{"formula": "Pca21-phase ZrO₂ doped with 3.12% La and 3.12% Ga (cation-site basis) and containing 1.56% compensating O vacancies (O-site basis)", "case": "σ = 0, one Zr₃₀LaGaO₆₃ SQS supercell, coherent polarization reversal with polar/spacer layer exchange", "xc": "r2SCAN+rVV10", "V/N_cation at the transition state [Å^3]": 34.24, "calculated band gap (at the transition state) [eV]": 3.96}
{"formula": "layered hexagonal (held flat) AlN with Sc on 33.3% of the cation sites", "case": "clamped to the wurtzite phase's (0001) plane at +3% biaxial strain, one quasi-random Al32Sc16N48 cell", "xc": "r2SCAN+rVV10", "volume per cation [Å^3]": 21.29, "lattice parameter ratio c/a": 1.297, "average biaxial film stress σf (compressive negative) [GPa]": -8.9}
{"formula": "Y+Ta co-substituted ZrO₂ with the tetragonal P42/nmc structure (cation-site fractions: 6.25% Y, 6.25% Ta)", "case": "in-plane cell vectors of the polar phase's (001) plane scaled by 0% biaxial strain, own orientation of lowest energy, one special quasi-random Zr₂₈Y₂Ta₂O₆₄ cell", "xc": "r2SCAN+rVV10", "volume per cation [Å^3]": 34.01, "average biaxial film stress σf (compressive negative) [GPa]": 0.6}
{"formula": "HfO₂ (Pca2₁) doped with Ti at 6.25% of the cation sublattice", "case": "(001) film, -1% biaxial strain, Hf₃₀Ti₂O₆₄ SQS cell, homogeneous polarization switching with polar and spacer layers interchanged", "xc": "r2SCAN+rVV10", "V/N_cation at the transition state [Å^3]": 32.43, "calculated band gap (at the transition state) [eV]": 3.56}
{"formula": "Pca2_1 Hf₀.₅Zr₀.₅O₂:Sn with 6.25% Sn on the cation sublattice and 1.56% uncompensated O vacancies on the O sublattice", "case": "fully relaxed, one Hf₁₅Zr₁₅Sn₂O₆₃ SQS, uniform shift-across (SA) switching path through Pbcm, O passing through the cation planes", "xc": "r2SCAN+rVV10", "V/N_cation at the transition state [Å^3]": 32.73, "calculated band gap (at the transition state) [eV]": 3.10}
{"formula": "Mg-doped antipolar orthorhombic Pbca HfO₂ with 3.12% Mg on the cation sites and 1.56% charge-compensating O vacancies on the O sites", "case": "in-plane cell vectors of the polar phase's (111) plane scaled by +1% biaxial strain, own orientation of lowest energy, one special quasi-random Hf₃₁MgO₆₃ cell", "xc": "r2SCAN+rVV10", "volume per cation [Å^3]": 33.42, "average biaxial film stress σf (compressive negative) [GPa]": 5.3}
{"formula": "cubic zinc-blende AlN with 16.7% of the cations substituted by Sr and 16.7% by Zr", "case": "zero stress, one Al₃₂Sr₈Zr₈N₄₈ special quasirandom structure (SQS)", "xc": "r2SCAN+rVV10", "volume per cation [Å^3]": 25.11}
{"formula": "zinc blende AlN with Dy on 8.33% of the cation sites", "case": "stress-free, one quasi-random Al44Dy4N48 cell", "xc": "r2SCAN+rVV10", "volume per cation [Å^3]": 21.85}